{"compound": "NpAcBa2N4", "space_group": "No. 10", "method": "r2SCAN", "neptunium site moment [Bohr magnetons]": 1.68}
{"compound": "CsAgUTe3", "space_group": "Cmcm", "method": "r2SCAN+rVV10", "second-order elastic constant C44 [GPa]": 12.6, "second-order elastic constant C55 [GPa]": 16.0, "second-order elastic constant C66 [GPa]": 15.7}
{"compound": "SnGa3In6", "space_group": "No. 155", "method": "r2SCAN", "bare Drude plasma energy [eV]": 6.57, "lowest of the three principal unscreened plasma energies [eV]": 5.79, "energy of the lowest plasmon mode [eV]": 11.92, "Q_LSP (−ε′/ε″) at 633 nm": 1.5, "total solar absorptance of an opaque surface [%]": 16, "daylight transmission at 10 nm thickness [%]": 12}
{"compound": "AmMnSrRaO6", "space_group": "No. 216", "method": "r2SCAN+U", "E_hull [meV/atom]": 75, "ρ_calc [g cm⁻³]": 8.39, "formation energy with SOC [eV atom⁻¹]": -2.813}
{"compound": "AuSrGe", "space_group": "No. 194", "method": "r2SCAN", "reflectance (λ = 450 nm) [%]": 57, "reflectance (λ = 550 nm) [%]": 53, "reflectance (λ = 633 nm) [%]": 54, "reflectance (λ = 650 nm) [%]": 55}
{"compound": "WGdO4I", "space_group": "No. 12", "method": "r2SCAN shifted to the HSE06 gap", "refractive index along the b axis at 589 nm": 2.02, "refractive index (589 nm, 22° from c)": 2.19, "refractive index at 589 nm in a direction 39° from the a axis": 2.24}
{"compound": "Fe3CaGe2", "space_group": "No. 194", "method": "r2SCAN", "average volume of calcium atoms by Bader partitioning [Å³]": 14.2, "average volume of iron atoms by Bader partitioning [Å³]": 13.4, "average volume of germanium atoms by Bader partitioning [Å³]": 22.4}
{"compound": "BiLi2IO6", "space_group": "No. 148", "method": "r2SCAN shifted to the HSE06 gap", "long-wavelength index of refraction": 2.07, "high-frequency dielectric constant ε∞": 4.27, "n(589 nm)": 2.14, "long-wavelength refractive-index anisotropy": 0.110, "optical anisotropy Δn (589 nm)": 0.133, "Abbe value": 18}
{"compound": "Sr2Au4ZnGa3", "space_group": "P-4m2", "method": "r2SCAN", "mean atomic volume [Å^3/atom]": 21.3}
{"compound": "TlLiKBr3", "space_group": "No. 11", "method": "r2SCAN+rVV10", "average volume of potassium atoms by Bader partitioning [Å³]": 21.7, "average volume of lithium atoms by Bader partitioning [Å³]": 3.8, "average volume of thallium atoms by Bader partitioning [Å³]": 33.5, "average volume of bromine atoms by Bader partitioning [Å³]": 42.2}
{"compound": "MnCu2Ac3O9", "space_group": "No. 164", "method": "r2SCAN+U", "absolute local spin moment on Cu including SOC [Bohr magnetons]": 0.65, "absolute local spin moment on Mn including SOC [Bohr magnetons]": 2.73}
{"compound": "SnNbScC", "space_group": "No. 187", "method": "r2SCAN", "average volume of scandium atoms by Bader partitioning [Å³]": 10.6, "average volume of niobium atoms by Bader partitioning [Å³]": 14.3, "average volume of tin atoms by Bader partitioning [Å³]": 27.3, "average volume of carbon atoms by Bader partitioning [Å³]": 14.2}
{"compound": "GaScSi", "space_group": "No. 12", "method": "r2SCAN", "DOS at EF [per eV per atom]": 0.28}
{"compound": "magnesium orthogermanate (Mg2GeO4)", "space_group": "No. 70", "method": "r2SCAN", "second-order elastic constant C44 [GPa]": 24.1, "second-order elastic constant C55 [GPa]": 67.8, "second-order elastic constant C66 [GPa]": 47.6}
{"compound": "Sr3Ba2As4", "space_group": "No. 14", "method": "r2SCAN + SOC", "hole-band spin splitting [meV]": 0.00, "VB spin-splitting coefficient α [eV Å]": 0.00, "spin-splitting energy ΔE (CB) [meV]": 0.00, "conduction-band spin-splitting coefficient α [eV Å]": 0.00}
{"compound": "ScNaS2", "space_group": "No. 166", "method": "HSE06", "calculated lowest direct bandgap [eV]": 3.68, "calculated band gap including spin-orbit coupling [eV]": 2.71}
{"compound": "La4Sb2PTe", "space_group": "No. 10", "method": "r2SCAN+rVV10", "second-order elastic constant C46 [GPa]": 21.0}
{"compound": "Ni2CuSbO6", "space_group": "No. 1", "method": "r2SCAN+U", "mean atomic volume [Å^3/atom]": 10.3}
{"compound": "GaCdPS", "space_group": "No. 160", "method": "r2SCAN", "electric field gradient Vzz at P [×10²¹ V/m²]": -2.12, "ηQ(P)": 0.00, "electric field gradient Vzz at S [×10²¹ V/m²]": 5.74, "ηQ(S)": 0.00, "S NQCC (absolute value) [MHz]": 9.63, "position of the highest-frequency peak in the sulfur NQR spectrum [MHz]": 4.82}
{"compound": "SnScTlF6", "space_group": "No. 143", "method": "HSE06", "calculated Eg [eV]": 5.64}
{"compound": "Pd8Mn2Te", "space_group": "No. 71", "method": "r2SCAN", "DOS at EF [per eV per atom]": 0.36}
{"compound": "double perovskite NbTmBa2O6", "method": "r2SCAN", "Ba 5p electron count per atom (filled states)": 5.9, "barium 5p band centre (filled states only, valence band top at zero) [eV]": -10.69, "Tm 5d electron count per atom (filled states)": 1.3, "thulium 5d band centre (filled states only, valence band top at zero) [eV]": -2.42, "Nb 4d electron count per atom (filled states)": 2.6, "niobium 4d band centre (filled states only, valence band top at zero) [eV]": -3.23}
{"compound": "NiTeO4", "space_group": "No. 10", "method": "r2SCAN+U+rVV10 shifted to the HSE06 gap", "calculated blueshift of the absorption onset from the bandgap [eV]": 0.92, "direct absorption edge (α = 10 μm⁻¹) [eV]": 4.73, "direct optical absorption coefficient α at λ = 589 nm [per μm]": 0.00, "maximum theoretical PV efficiency for a 0.5-micrometer-thick absorber (direct absorption only) [%]": 2.2}
{"compound": "BeCdSe2", "space_group": "No. 8", "method": "r2SCAN", "shear modulus [GPa]": 28.5, "elastic modulus (E) [GPa]": 74.1, "ν": 0.30, "ρ_calc [g cm⁻³]": 5.20, "bulk modulus (K) [GPa]": 62.1, "universal anisotropy index A^U": 0.60}
{"compound": "Ca2TlNaF8", "space_group": "No. 47", "method": "r2SCAN shifted to the HSE06 gap", "refractive index for 589 nm light polarised parallel to the a-axis": 1.52, "refractive index along the b axis at 589 nm": 1.54, "nc(589 nm)": 1.56}
{"compound": "Sn4Sc3", "space_group": "No. 63", "method": "r2SCAN", "absorptive part of the interband relative permittivity at 0.5 eV": 42, "absorptive part of the interband relative permittivity at 0.75 eV": 37, "absorptive part of the interband relative permittivity at 1 eV": 40, "absorptive part of the interband relative permittivity at 1.25 eV": 35, "absorptive part of the interband relative permittivity at 1.5 eV": 27, "absorptive part of the interband relative permittivity at 2 eV": 19}
{"compound": "SnAu", "space_group": "No. 70", "method": "r2SCAN", "plasma energy [eV]": 8.06, "√⟨v_F²⟩ [×10⁵ m/s]": 11.1, "ρ0 × λ [×10⁻¹⁶ Ω m²]": 9.01, "minimum plasma frequency [eV]": 7.63, "ωp,max [eV]": 8.35, "product of bulk resistivity and mean free path (ρ0λ) along the optimal axis [×10⁻¹⁶ Ω m²]": 8.57}
{"compound": "Zn2HgCs2H6", "space_group": "No. 2", "method": "r2SCAN", "average Bader charge of Cs [e]": 0.83, "average Bader charge of Hg [e]": -0.05, "average Bader charge of Zn [e]": 0.64, "average Bader charge of H [e]": -0.48}
{"compound": "In2Ag4MgSr", "space_group": "No. 166", "method": "r2SCAN", "DOS at EF [per eV per atom]": 0.35}
{"compound": "PaIn2LiSe4", "space_group": "No. 10", "method": "r2SCAN+rVV10", "valence-band separation Ev1 − Ev2 [eV]": 0.64}
{"compound": "Na2NiPdF8", "space_group": "Cmmm", "method": "r2SCAN+U", "electron effective mass for density of states calculations [m_e]": 11, "effective density of states at the conduction band edge at room temperature [per cm³]": 9.7e+20, "separation between the lowest conduction band and the next one of the same spin [eV]": 0.19, "exchange splitting between the conduction band minima of the two spin channels [eV]": 0.03, "hole mass [m_e]": 12, "mdh* [m_e]": 12}
{"compound": "PaAsS4", "space_group": "No. 5", "method": "r2SCAN+rVV10", "mean atomic volume [Å^3/atom]": 25.3}